Relaxed structures from a DFT study of trisilylamine adsorbed on fluorinated bixbyite Y2O3(111), with 3.1 bridging F per nm²

They can include metastable forms and reference structures, such as a clean host or a free molecule. Learned potentials proposed many of the starting structures, and made any amorphous part.

A slab (F12H9NO66Si3Y48), relaxed in r2SCAN+rVV10 with the first 43 atoms held:
139
Lattice="14.9658 0 0 -7.4829 12.9608 0 0 0 30" pbc="T T F"
F 4.047 0.017 5.001
F 12.923 3.493 5
F 5.474 9.456 5.006
F 0.049 6.609 5.212
F -1.782 9.61 5.212
F 1.732 9.696 5.212
O 3.622 6.319 5.573
O -3.82 6.661 5.574
O 0.197 12.935 5.573
O 10.936 0.109 5.799
O 9.258 3.16 5.781
O 2.113 3.43 5.799
O 5.593 3.358 5.781
O 7.597 6.435 5.781
O 9.4 9.412 5.8
Y -1.974 5.538 6.064
Y 3.67 8.479 6.064
Y -1.698 11.896 6.064
Y 3.773 2.04 6.223
Y 7.346 2.067 6.154
Y 11.31 2.242 6.223
Y 9.499 5.325 6.154
Y 5.602 5.561 6.154
Y 7.366 8.671 6.223
Y 0 8.637 6.348
Y 1.764 5.469 6.401
Y -3.626 8.694 6.401
Y 1.86 11.75 6.401
Y 0.272 2.369 6.498
Y -5.563 11.536 6.499
Y 5.291 12.004 6.497
O 1.866 0.789 6.745
O 13.347 1.215 6.743
O 7.237 10.947 6.746
O 5.519 0.789 7.097
O 11.52 4.381 7.097
O -0.263 4.499 7.071
O 5.409 7.783 7.095
O 3.713 10.479 7.072
O -3.451 10.934 7.072
O -1.658 7.551 7.281
O 1.77 7.746 7.28
O -0.112 10.617 7.281
O 7.586 2.32 8.305
O 5.71 5.236 8.305
O 9.175 5.421 8.316
O 11.029 1.948 8.466
O 3.652 2.43 8.46
O 7.775 8.577 8.475
O 2.046 5.149 8.613
O -4.04 8.609 8.623
O 1.995 12.147 8.612
O 0.246 2.138 8.714
O -5.753 11.676 8.71
O 5.498 12.102 8.714
Y 2.117 0.935 9.091
Y 13.093 1.363 9.094
Y 7.238 10.659 9.094
Y 5.633 1.342 9.19
Y 10.986 4.214 9.201
Y 5.846 7.408 9.187
Y 0.005 4.319 9.291
Y -3.742 10.795 9.287
Y 3.728 10.797 9.284
Y 7.486 4.322 9.362
Y 9.139 1.213 9.455
Y 3.977 4.428 9.467
Y 1.884 7.284 9.504
Y 9.352 7.303 9.514
Y -2.09 7.687 9.501
Y 0.223 10.922 9.507
O -0.213 6.476 9.877
O 1.975 9.512 9.877
O -1.763 9.909 9.877
O 4.028 0.023 9.987
O 12.932 3.477 9.994
O 5.478 9.462 9.973
O 7.199 0.038 10.158
O 11.327 6.223 10.196
O 3.943 6.689 10.17
O 5.782 3.235 10.38
O 9.268 3.398 10.407
O 7.409 6.335 10.403
O 13.186 0.865 11.323
O 1.642 1.098 11.325
O 7.615 10.984 11.329
O 0.269 4.104 11.498
O -4.099 10.678 11.474
O 3.762 11.127 11.493
O 9.543 0.808 11.558
O 3.435 4.268 11.566
O 9.484 7.809 11.665
O 1.65 7.459 11.82
O -1.765 7.811 11.821
O 0.187 10.616 11.829
Y -0.169 6.221 12.124
Y 2.169 9.644 12.118
Y -2 10.023 12.127
Y -1.774 3.161 12.201
Y 5.6 9.872 12.169
Y -3.882 12.905 12.188
Y 14.963 0 12.254
Y 3.644 6.429 12.39
Y -3.606 6.709 12.449
Y 0.07 12.848 12.385
Y 11.324 0.117 12.55
Y 9.316 2.887 12.533
Y 1.947 3.084 12.545
Y 5.443 3.315 12.538
Y 7.596 6.63 12.571
Y 9.184 9.737 12.574
O 7.287 2.093 12.808
O -2.047 5.207 12.827
O 4.012 8.563 12.808
O -1.966 12.139 12.805
O 9.53 5.179 12.936
O 5.704 5.514 12.86
O 7.239 8.69 12.994
O 3.791 1.968 13.055
O 11.354 2.269 13.052
F -0.066 2.03 13.395
F -3.678 8.926 13.445
F 5.744 11.891 13.395
F -5.705 11.994 13.409
F 1.835 5.231 13.521
F 2.026 11.94 13.532
H 10.398 6.596 14.548
Si 9.548 5.203 14.627
H 8.797 3.802 14.65
H 9.091 8.698 14.981
N 8.115 6.151 15.149
H 6.42 4.054 15.184
H 10.544 4.72 15.632
H 5.537 6.237 15.781
Si 6.717 5.346 15.852
Si 8.586 7.657 15.919
H 7.374 8.214 16.572
H 9.638 7.44 16.939
H 6.989 5.047 17.284

A slab (F12H9NO66Si3Y48), relaxed in r2SCAN+rVV10 with the first 43 atoms held:
139
Lattice="14.9658 0 0 -7.4829 12.9608 0 0 0 30" pbc="T T F"
F 4.047 0.017 5.001
F 12.923 3.493 5
F 5.474 9.456 5.006
F 0.049 6.609 5.212
F -1.782 9.61 5.212
F 1.732 9.696 5.212
O 3.622 6.319 5.573
O -3.82 6.661 5.574
O 0.197 12.935 5.573
O 10.936 0.109 5.799
O 9.258 3.16 5.781
O 2.113 3.43 5.799
O 5.593 3.358 5.781
O 7.597 6.435 5.781
O 9.4 9.412 5.8
Y -1.974 5.538 6.064
Y 3.67 8.479 6.064
Y -1.698 11.896 6.064
Y 3.773 2.04 6.223
Y 7.346 2.067 6.154
Y 11.31 2.242 6.223
Y 9.499 5.325 6.154
Y 5.602 5.561 6.154
Y 7.366 8.671 6.223
Y 0 8.637 6.348
Y 1.764 5.469 6.401
Y -3.626 8.694 6.401
Y 1.86 11.75 6.401
Y 0.272 2.369 6.498
Y -5.563 11.536 6.499
Y 5.291 12.004 6.497
O 1.866 0.789 6.745
O 13.347 1.215 6.743
O 7.237 10.947 6.746
O 5.519 0.789 7.097
O 11.52 4.381 7.097
O -0.263 4.499 7.071
O 5.409 7.783 7.095
O 3.713 10.479 7.072
O -3.451 10.934 7.072
O -1.658 7.551 7.281
O 1.77 7.746 7.28
O -0.112 10.617 7.281
O 7.589 2.315 8.3
O 5.707 5.231 8.297
O 9.169 5.403 8.3
O 11.042 1.948 8.463
O 3.656 2.426 8.453
O 7.757 8.58 8.452
O 2.033 5.148 8.62
O -4.043 8.615 8.614
O 1.996 12.145 8.619
O 0.251 2.149 8.722
O -5.751 11.669 8.716
O 5.496 12.102 8.716
Y 2.125 0.935 9.093
Y 13.097 1.363 9.083
Y 7.231 10.652 9.081
Y 5.64 1.337 9.184
Y 11 4.213 9.201
Y 5.825 7.408 9.181
Y 0.008 4.326 9.321
Y 7.487 4.317 9.348
Y -3.734 10.793 9.297
Y 3.727 10.797 9.297
Y 9.326 7.305 9.447
Y 9.148 1.221 9.463
Y 3.973 4.42 9.45
Y 1.877 7.283 9.503
Y -2.119 7.683 9.51
Y 0.226 10.933 9.519
O -0.228 6.491 9.891
O 1.973 9.508 9.891
O -1.751 9.902 9.9
O 4.038 0.017 9.983
O 12.953 3.472 10.014
O 5.475 9.46 9.984
O 7.208 0.056 10.175
O 11.289 6.219 10.182
O 3.932 6.685 10.155
O 5.795 3.224 10.372
O 9.282 3.398 10.378
O 7.383 6.335 10.373
O 13.191 0.866 11.323
O 1.662 1.101 11.313
O 7.61 10.961 11.303
O 3.438 4.239 11.53
O 9.424 7.884 11.543
O -4.049 10.679 11.498
O 3.754 11.124 11.515
O 9.551 0.844 11.557
O 0.243 4.18 11.603
O 1.625 7.443 11.831
O -1.877 7.78 11.819
O 0.202 10.64 11.838
Y -0.199 6.321 12.144
Y 2.167 9.634 12.131
Y -1.97 10.017 12.149
Y -1.711 3.022 12.215
Y 5.612 9.853 12.191
Y -7.463 12.93 12.222
Y -3.859 12.905 12.188
Y 3.682 6.411 12.387
Y -3.847 6.73 12.417
Y 0.102 12.905 12.4
Y 9.367 3.079 12.526
Y 5.462 3.312 12.521
Y 7.609 6.584 12.526
Y 9.154 9.762 12.535
Y 11.291 0.13 12.558
Y 1.976 3.098 12.592
O -2.266 5.121 12.83
O 4.013 8.552 12.801
O -1.936 12.156 12.808
O 7.368 2.193 12.88
O 9.375 5.306 12.882
O 5.707 5.484 12.873
O 11.36 2.298 13.041
O 3.813 1.967 13.062
O 7.275 8.692 13.058
F -0.009 1.911 13.352
F 5.758 11.886 13.374
F -5.7 11.994 13.387
F -3.924 8.849 13.501
F 2.131 5.248 13.58
F 2.016 12.001 13.563
H -0.532 8.402 14.103
H -1.411 3.736 14.481
Si -2.102 5.168 14.506
H -2.792 6.626 14.496
N -0.507 5.896 14.928
H 0.986 3.569 14.97
Si -0.435 7.575 15.362
H 11.903 4.715 15.559
Si 0.505 4.725 15.768
H 0.904 7.885 15.921
H 1.677 5.426 16.34
H -1.488 8.052 16.285
H -0.279 4.131 16.881
